DFT results

When gaseous RuFCl3⁺ (doublet, cation of: trichlorofluororuthenium) is calculated with ωB97X-D3(BJ), the largest ∠Cl–Ru–F is 123 °.